Computed values

C8H12CuN4O6V2 in P21/c / r²SCAN+rVV10 / shortest C–H distance 1.08 angstrom / shortest C–N distance 1.33 angstrom / shortest V–O distance 1.61 angstrom / shortest Cu–O distance 1.91 angstrom
rhombohedral CrMn4S8 in R-3m / r²SCAN / shortest Mn–S distance 2.38 angstrom / shortest Cr–S distance 2.43 angstrom
rhombohedral HoTb3K4S8 in R-3m / r²SCAN+rVV10 / shortest Ho–S distance 2.75 angstrom / shortest Tb–S distance 2.76 angstrom / shortest K–S distance 3.16 angstrom
tetragonal PdRh2Hf in P4/mmm / r²SCAN / shortest Hf–Rh distance 2.77 angstrom / shortest Rh–Pd distance 2.77 angstrom